Calculated properties

According to DFT (PBEsol), a (110) film of Ta3Pt4 (about 7 Å thick) has a work function of 4.83 eV. At the DFT (PBEsol) level, the (010) surface of Mg2CuNiGe2 (Ibam) (12.3 Å film) shows a work function of 3.75 eV. According to HSE03, the (100) face of ZrS (P4/nmm, no. 129) (12.5 Å film) has a work function of 3.20 eV. At the DFT (PBEsol) level, a film with its surfaces parallel to the (001) planes of HfCoAl2 (about 13 Å thick (on the ordered crystal's own axes)) shows a work function of 4.00 eV. According to HSE06 hybrid DFT, the (110) surface of NiCu4 (I4/m) (11.9 Å film) has a work function of 4.25 eV. At the LAK level, a Sn-on-Bi substitution (Sn_Bi) in a sheet of SiBiTe3 (25% Sn) shows a work function of 4.81 eV. At the DFT-LDA level, the (110) face of ZrTi2C3 (I4/mmm, no. 139) (4.4 Å film) (remark: doubtful) shows a work function of 3.85 eV. At the HSE12 level, the (100) surface of YRh2Zn2 (P4/mbm) (7.2 Å film) (remark: doubtful) shows a work function of 4.20 eV.